ordered Hf0.5Ti0.5Se2 [P21/m], (0 1 0)-oriented surface, d_slab = 7.7 Å by PBE => surface energy γ 0.37 J m⁻²
Sc2AlN3 [Immm], (0 0 1)-oriented surface, d_slab = 4.6 Å by PBE => surface energy γ 2.95 J m⁻²
VMoN2 [P-6m2], (11-20)-oriented surface, d_slab = 8.5 Å by LDA (remark: doubtful: it includes the strain energy of another functional's geometry) => surface energy γ 3.13 J m⁻²
InAlPAs [P3m1], (11-20)-oriented surface, d_slab = 4.1 Å by WC (remark: doubtful: it includes the strain energy of another functional's geometry) => surface energy γ 0.58 J m⁻²
Si2CN4 [Aea2], (1 0 0)-oriented surface, d_slab = 5.5 Å by LDA (remark: doubtful: it includes the strain energy of another functional's geometry) => surface energy γ 1.53 J m⁻²
NbMo2 [P-3m1], (10-10)-oriented surface, d_slab = 10.5 Å by WC (remark: doubtful: it includes the strain energy of another functional's geometry) => surface energy γ 2.65 J m⁻²
Pb4SSe3 [P4/mmm], (110) surface, 9.1 Å film by PET-OMat-S (machine-learned potential) => surface energy γ 0.21 J m⁻²
Te [P3121], (0001) surface, 10.0 Å film by LDA => surface energy γ 0.55 J m⁻²
PtAgCuZn [Pmm2], (1 1 0)-oriented surface, d_slab = 11.2 Å by optB88-vdW (remark: doubtful: it includes the strain energy of another functional's geometry) => surface energy γ 1.16 J m⁻²
LaNiSnH2 [P63/mmc], (11-20) surface, 8.9 Å film by PBEsol (remark: doubtful: it includes the strain energy of another functional's geometry) => surface energy γ 1.29 J m⁻²
Ga5P4As [Imm2], (100) surface, 3.9 Å film by LDA (remark: doubtful: it includes the strain energy of another functional's geometry) => surface energy γ 0.76 J m⁻²
Ti2CSi [P21/m], (1 0 0)-oriented surface, d_slab = 9.3 Å by AM05 (remark: doubtful: it includes the strain energy of another functional's geometry) => surface energy γ 1.64 J m⁻²
CdSb4 [P21/c], (0 0 1)-oriented surface, d_slab = 18.1 Å by PET-OMat-S (machine-learned potential) => surface energy γ 0.29 J m⁻²
wurtzite GaP, (11-20)-oriented surface, d_slab = 11.5 Å by optB88-vdW (remark: doubtful: it includes the strain energy of another functional's geometry) => surface energy γ 0.85 J m⁻² [experimental value: GaP (F-43m): surface energy 0.94 J/m² ((110) face, fracture energy, fracture experiments)]
AlB2-type TiB2 [P6/mmm], (11-20) surface, 10.6 Å film by r2SCAN => surface energy γ 4.22 J m⁻²
W3Ge2Si4 [Fmm2], (0 1 0)-oriented surface, d_slab = 13.9 Å by PBEsol (remark: doubtful: it includes the strain energy of another functional's geometry) => surface energy γ 2.13 J m⁻²